First-principles data

- rhombohedral Mg2GeZn2O5 (R3m, No. 160): DFT (PBEsol) (remark: doubtful) me* 0.86 m₀
- tetragonal AlNbO4 (aluminum niobate) (I41md, No. 109): AM05 me* 1.74 m₀
- tetragonal Ca2KRbAs2 (P4mm, No. 99): rSCAN me* 0.25 m₀
- monoclinic Ge5STe4 (C2/m, No. 12): DFT (r2SCAN) (remark: doubtful: the gap is so narrow that the bands may be inverted) me* 0.03 m₀
- monoclinic BiPSe2I2 (Pm, No. 6): DFT (r2SCAN) me* 0.28 m₀
- Mg3Te2Cl2 (I213): PBEsol+D3 me* 0.66 m₀
- ScTaO4 (C2/m): DFT (r2SCAN) me* 0.94 m₀
- monoclinic Ga2CuAgS2Te2 (C2, No. 5): DFT (PBEsol) me* 0.06 m₀
- triclinic GaInAs2O8 (P-1, No. 2): DFT (PBEsol) me* 0.22 m₀
- MgSc2Se4 (I-42m): GAM me* 2.32 m₀
- ScGaAl2N4 (P-42m): DFT (r2SCAN) me* 0.31 m₀
- cubic KCsBr2 (Fm-3m, No. 225): DFT (LDA) me* 0.29 m₀
- monoclinic ScGaLi2O4 (P2/m, No. 10): DFT (LDA) me* 0.51 m₀
- orthorhombic NbInTlRbTe4 (I222, No. 23): TASK (remark: doubtful) me* 0.87 m₀
- tetragonal Al2InScN4 (P-4m2, No. 115): DFT (r2SCAN) me* 0.29 m₀
- orthorhombic Pb2SrBaO6 (Imm2, No. 44): mBEEF me* 0.49 m₀
- trigonal SnRb2H6 (P-3m1, No. 164): hybrid DFT (HSE06) me* 0.39 m₀
- tetragonal TcKRb2O4 (I-4, No. 82): DFT (PBEsol) me* 1.57 m₀
- trigonal Zn2NaKAs2 (P-3m1, No. 164): DFT (LDA) me* 0.06 m₀
- Be2Zn2STe3 (Pmm2): PBEsol+D3(BJ) me* 0.19 m₀
- trigonal B3P2N (P3m1, No. 156): DFT (r2SCAN) me* 0.51 m₀
- rhombohedral Ge2As2S2Te3 (R3m, No. 160): r2SCAN+rVV10 me* 0.16 m₀
- keutschite (Cu2AgAsS4): DFT (r2SCAN) me* 0.11 m₀
- tetragonal Sn4PbSeTe4 (I4mm, No. 107): DFT (r2SCAN) (remark: doubtful: the gap is so narrow that the bands may be inverted) me* 0.20 m₀
- trigonal AlGeO3 (P-31m, No. 162): DFT (LDA) me* 0.44 m₀
- hexagonal CaSrOTe (P63mc, No. 186): vdW-DF2 me* 0.32 m₀
- monoclinic Zr2TeSe6 (C2/m, No. 12): hybrid DFT (HSE06) me* 0.46 m₀
- monoclinic MgSbO2F (P21/m, No. 11): rVV10 me* 1.05 m₀
- monoclinic Al2InSc2N5 (C2/m, No. 12): DFT (PBEsol) me* 0.55 m₀
- Sr2BiNbO6 (C2/m): DFT (r2SCAN) me* 0.50 m₀
- tetragonal InAsS4 (I-4, No. 82): hybrid DFT (HSE06) me* 0.83 m₀
- orthorhombic MoBiN3 (Cmcm, No. 63): DFT (r2SCAN) me* 0.36 m₀